compound, system, theory, remark, initial-state contribution to the O 1s binding energy shift from the average over O atoms in the defect-free film [eV], initial-state oxygen 1s core-electron binding energy minus that of the same atom without the defect [eV]
amorphous indium-zinc oxide (1:1 In:Zn), "O atom (bonded to 4 Zn; 3.40 Å from the defect) at an O vacancy with one H 2.3 Å away (charge -1; as H on metal; the missing O was bonded to 1 In and 3 Zn; the metals nearest to the vacant site are In at 1.9 Å, Zn at 2.0 Å, Zn at 2.2 Å, Zn at 2.2 Å and In at 3.0 Å)", r2SCAN meta-GGA, "not checked against measurements; a learned potential made the glass; it may ionize in a larger cell; metals trap two of the electrons, and in HSE06 such forms are almost never as stable as charge +1; without the cell's charged background, about 0.2 eV higher per unit of positive charge; with the core hole its sign may differ", 0.38, -0.03